HISS run on HfO2 [Pca21], N on O's site, on the O site with 4 Hf neighbours at a mean 2.18 Å, net spin 0 μB at charge +7 and 1 μB at charge +6 (remark: it has rearranged away from the named sites; one charge is never the lowest (negative U); an unsure charge correction; a lower structure may be missing) finished: mass-weighted lattice relaxation ΔQ between the +7 and +6 charge states = 7.62 amu^½ Å, maximum atomic displacement between charge states +7 and +6 = 0.82 Å
DD-r²SCAN run on monoclinic zirconium(IV) oxide [P2_1/c], As dopant on an O site, on the O site with 3 Zr neighbours at a mean 2.09 Å, net spin 1 μB at charge +2 and 0 μB at charge +1 (remark: it has rearranged away from the named sites; one charge is never the lowest (negative U)) finished: mass-weighted lattice relaxation ΔQ between the +2 and +1 charge states = 4.28 amu^½ Å, maximum atomic displacement between charge states +2 and +1 = 0.36 Å
DFT (r2SCAN) run on sapphire (aluminum(III) oxide), As dopant on an O site, net spin 0 μB at charge +5 and 1 μB at charge +4 (remark: it has rearranged away from the named sites; an unsure charge correction) finished: mass-weighted lattice relaxation ΔQ between the +5 and +4 charge states = 1.67 amu^½ Å, maximum atomic displacement between charge states +5 and +4 = 0.14 Å
HISS run on 4H-carborundum, C–P defect pair (C(i)–P(C)), on the hexagonal site of C, net spin 1 μB at charge 0 and 0 μB at charge -1 finished: mass-weighted lattice relaxation ΔQ between the 0 and -1 charge states = 1.10 amu^½ Å, maximum atomic displacement between charge states 0 and -1 = 0.12 Å